Simulation summary

DFT-PBE gives Mg3Zn2O5 [Immm] a shear modulus (Hill average) of 85.55 GPa and a Young's modulus (Hill average) of 216.8 GPa.

DFT-PBE predicts that Zr9Mo4Co [P63/mmc] has a net magnetic moment of 0.0 μB/atom.

DFT-PBEsol gives a 2D slab of HgCdCl4 an ionization energy of 7.6 eV.

DFT-PBE gives Be3ZnSe4 [P-43m] a hole mass (harmonic mean over directions) of 0.368 m_e, a shear modulus (Hill average) of 43.90 GPa, a Young's modulus (Hill average) of 109.0 GPa, an elastic constant C11 of 112.3 GPa and an elastic constant C12 of 49.51 GPa.